Computed values

At the hybrid DFT (HSE06) level, chalcopyrite zinc germanium arsenide [#122] (at 1 gigapascals) shows a relative volume variation of -1.387 %.

At the DFT (r2SCAN) level, Y₃C [#166] (at 0.5 gigapascals) shows a relative volume variation of -0.895 %.

According to r²SCAN+D3(BJ), rhenium hexafluoride (ReF₆) [#148] (at 2 gigapascals) has a relative volume variation of -10.30 %.

At the r²SCAN+D3(BJ) level, C₁₀H₂₄P₂O₄ [#12] (at 2 gigapascals) shows a relative volume variation of -12.54 %.